compound & system & functional & remark & result \\
\hline
gas-phase reaction between WBr5 and atomic H yielding WBr4 and HBr by abstraction & - & PW6B95-D3(BJ)//ωB97X-D3(BJ) & the same calculation in ωB97M-V missed its lab check on transition metals' reaction enthalpies; strong spin-orbit coupling is left out & enthalpy change from reactants to products at 298 K -174.4 kJ mol⁻¹ \\
gas-phase reaction Mo(MeCp)(CO)2(NO) + NH3 → Mo(NH2)(CO)2(NO) + MeCpH & - & CCSD(T)//PBE0-D3(BJ) & not checked against measurements & reaction enthalpy change, ΔH_rxn (298 K) 216.9 kJ mol⁻¹ \\
gas-phase reaction cod → cyclo[CCH2CH2CHCHCH2CH2CH] + H & cod: 1,5-cyclooctadiene & ωB97M(2)//PBE0-D3(BJ) & not checked against measurements & molar enthalpy of reaction at 298 K 438.9 kJ mol⁻¹ \\
homogeneous gas reaction in which RuOF4 and BH3 swap ligands to yield RuH(O)F3 and BH2F & - & PBE0-D3(BJ)//ωB97X-D3(BJ) & not checked against measurements; a species has a lower, rearranged form & enthalpy change from reactants to products at 298 K -184.4 kJ mol⁻¹ \\